Computed values

| crystal | theory | thermal trap depth of the first electron [eV] | optical ionisation energy of the first captured electron [eV] | effective correlation energy U [eV] |
|---|---|---|---|---|
| fourfold vacancy beside Nb and Sr in HfO2 at Δμ(O) = −1.8 eV | VASP (PBEsol, Makov-Payne) | 1.60 | 2.56 | 0.502 |